Calculated properties

According to PET-OMat-S (machine-learned potential), B2Al3As4Sb (Imm2) has an elastic Debye temperature of 396.6 K.